According to RPBE, a Si dangling bond (backed by three N) near the interface of Si3N4 on the polar faces of Al0.25Ga0.75N (5.1 Å into the amorphous Si3N4 from interface 2, the N face, (000-1), of Al0.25Ga0.75N against Si3N4, total charge 0, reaction: Si-H + H′2 → Si-H′ + HH′) (remark: one path at one site in one model; not checked against measurements) has an initial-state energy relative to the isolated neutral passivated site and gas-phase H2 of 0.84 eV and a ΔETS relative to a lone neutral passivated DB and H2 gas of 2.98 eV.
At the RPBE level, a near-interface dangling-bond defect on a Si atom bonded to three O atoms, in SiO2 on (001) silicon (model 3) (3.6 Å into the amorphous SiO2 from interface 2, total charge 0, reaction: Si-H + H′2 → Si-H′ + HH′) (remark: one path at one site in one model; the same calculation in HSE06 missed its lab check) shows an initial-state energy relative to the isolated neutral passivated site and gas-phase H2 of 0.63 eV, a ΔETS relative to a lone neutral passivated DB and H2 gas of 2.82 eV and a ΔE of the final state (reference: passivated site alone at q = 0 and free H2) of 0.12 eV.
According to r²SCAN+rVV10, an O dangling bond (backed by one Si) near the interface of SiO2 on Si0.75Ge0.25(001) strained to Si (5.3 Å into the amorphous SiO2 from interface 1, total charge 0, reaction: O-H + H′2 → O-H′ + HH′) (remark: one path at one site in one model; the reactants have a lower arrangement; the same calculation in HSE06 missed its lab check) has an initial-state energy relative to the isolated neutral passivated site and gas-phase H2 of 0.06 eV.
According to r²SCAN+rVV10, an Ga3≡N• dangling bond near the Si3N4/polar GaN interfaces (0.8 Å into the GaN from interface 2, the N face, (000-1), of GaN against Si3N4, total charge 0, reaction: N-H + H′2 → N-H′ + HH′) (remark: one path at one site in one model; not checked against measurements) has an initial-state energy relative to the isolated neutral passivated site and gas-phase H2 of 0.01 eV and a ΔE of the final state (reference: passivated site alone at q = 0 and free H2) of 0.01 eV.